At the isotropic Eliashberg theory in PBEsol level, H2Rh3Sc (#160) shows a superconducting temperature by isotropic Eliashberg theory of 0.0 K.
At the isotropic Eliashberg theory in PBEsol level, Hf2NS (#194) shows a superconducting temperature by isotropic Eliashberg theory of 4.3 K.
At the isotropic Eliashberg theory in PBEsol level, Ti2TaIn (P4/mmm) shows a superconducting temperature by isotropic Eliashberg theory of 1.6 K.
According to isotropic Eliashberg theory in PBEsol, AlSnSr (#186) has a superconducting temperature by isotropic Eliashberg theory of 1.1 K.
According to isotropic Eliashberg theory in PBEsol, InLi (#221) has a superconducting temperature by isotropic Eliashberg theory of 1.8 K.
At the isotropic Eliashberg theory in PBEsol level, ordered Na0.2Li0.8 (#139) shows a superconducting temperature by isotropic Eliashberg theory of 0.0 K.
At the isotropic Eliashberg theory in PBEsol level, AlC2GeV4 (#187) shows a superconducting temperature by isotropic Eliashberg theory of 0.0 K.
According to isotropic Eliashberg theory in PBEsol, InPb3Te4 (#221) has a superconducting temperature by isotropic Eliashberg theory of 6.2 K.